Simulation summary

We ran GGA-PBEsol on Mg at the Σ9 (114)[1-10] symmetric tilt grain boundary in bcc W (one solute atom per 0.85 nm²) (remark: the same calculation in r2SCAN missed its lab check) and found that its solute binding energy at the most stable site relative to a substitutional site in bulk W, negative if bound is -1.28 eV. We ran GGA-PBEsol on S at the W(001)/TiN(001) coincidence interface (solute coverage 1 atom per 0.80 nm², 8:9 coincidence cell, 45° rotation, TiN strained -0.2% and -0.2%) (remark: not checked against measurements; an idealized interface, with no sites tried inside the TiN) and found that its solute binding energy at the most stable site relative to a substitutional site in bulk W, negative if bound is -3.36 eV.